First-principles data

Task: estimate the HSE12 result for a Ta substitutional on Hf in tetragonal HfZr4N4 (I4/m, No. 87) (1 in 4).
Answer: average DOS within approximately ±0.4 eV of the Fermi level 0.289 states/eV per atom